Calculated properties

a mean-field microkinetic model on rev-vdW-DF2 (worse than guessing on published processes) gives thermal ALD of Ir on Ir(100) from Ir(C2H4)2(acac), then NH3 (doses: 10 Pa for 2 s then 100 Pa for 10 s, with 5 s purges, acac: acetylacetonate) (remark: this model missed its lab check; the precursor already loosens a ligand as it lands; the model has no sink for the precursor's carbon, so any that stays limits growth; saturation is unsure, as dense layers rebuild the surface; no growth of Ir, with solid C favoured; that may be false, as this functional puts deposition too far uphill) a net growth per cycle of iridium at a deposition temperature of 100 °C of 0.00 atoms/nm², a net growth per cycle of iridium at a deposition temperature of 200 °C of 0.00 atoms/nm² and a net growth per cycle of iridium at a deposition temperature of 300 °C of 0.012 atoms/nm².